Simulation summary

HSE06 ΔSCF on r2SCAN+rVV10 geometries gives a Si atom (in H5O3Si2; bonded to H, O and Si, and to O of the surface) of the adsorbed product of the step O-SiH2(SiH3)* + O3 → O-SiH(SiH3)(OOOH)* (earlier: Si3H8 binds at O-H and loses SiH3 as SiH4) on α-cristobalite SiO2 (101) with silanol number αOH = 4.9 nm⁻² (single silanols) (coverage = 0.61/nm2) (remark: not checked against measurements; the product may have lower forms) a core-level Si 2p3/2 binding-energy shift (relative to Si bonded to 2 H and 2 Si in gaseous Si3H8) of 1.19 eV.

PBEsol ΔSCF on r2SCAN+rVV10 geometries predicts that a Si atom (in H3OSi; bonded to 2 H and O, and to 2 O of the surface) of the adsorbed product of the step O-SiH2(NHtBu)* + H2O → O-SiH2(OH)* + tBuNH2 (earlier: SiH2(NHtBu)2 binds at O-H and loses NHtBu as tBuNH2) on hydroxylated monoclinic HfO2(-111), with 2.3 terminal OH and 2.3 bridging OH per nm² (coverage 0.76 per nm²) (remark: not checked against measurements; the product may have lower forms) has a core-level Si 2p3/2 binding-energy shift (relative to Si bonded to 2 H and 2 N in gaseous SiH2(NHtBu)2) of 0.34 eV.

PBEsol ΔSCF on r2SCAN+rVV10 geometries predicts that a Si atom (in SiH; bonded to H, and to 3 Pd of the surface; one of 2 alike) of reacted Si2H6 (split into 2 × SiH (on Pd) and 4 × H (on Pd)) on clean Pd(111) (coverage = 0.95/nm2) (remark: not checked against measurements; other products may be lower) has a Si 2p3/2 binding energy shift with respect to Si bound to 3 H and another Si in gaseous Si2H6 (adsorbate-free surface's work function added) of -1.54 eV.

RPBE ΔSCF on r2SCAN+rVV10 geometries predicts that a Si atom (in SiH3; bonded to 3 H, and to 3 Ni of the surface) of the adsorbed product of the step SiH4 → SiH3* + H* on clean Ni(111) (coverage = 1.20/nm2) (remark: not checked against measurements; the product may have lower forms) has a XPS chemical shift of Si 2p3/2 vs. Si bonded to 4 H in SiH4(g) (adsorbate-free surface work function added) of -2.43 eV.